First-principles data

formula & case & functional & remark & WF of the uncoated surface [eV] \\
\hline
clean Ru(0001) & ordered monolayer of the thiol C18H38S (R-SH → RS* + ½ H2, R = octadecyl), 5.29 molecules per nm², 1 per cell & optB88-vdW on rev-vdW-DF2 geometries & not checked against measurements; noisy by about 0.05 eV & 5.31 \\
bare Al(111) & ordered monolayer of the alkyne C20H38 (R-C≡CH → RCC* + ½ H2, R = octadecyl), 4.84 molecules per nm², 1 per cell & optB88-vdW on rev-vdW-DF2 geometries & not checked against measurements; noisy by about 0.05 eV & 4.26 \\